r2SCAN run on Ca3Co2Ni7 (R-3m, #166) finished: largest atomic magnetic moment = 1.96 μ_B, magnetic polarization J = 0.41 T, magnitude of the spin polarisation of the Fermi-level density of states = 36 %, magnetic energy difference ΔE = E_other − EFM (lowest-energy other order) = 15 meV per magnetic atom
HSE06 run on Ca2PbF6 (P-6, #174) finished: heat of formation = -3.45 eV atom⁻¹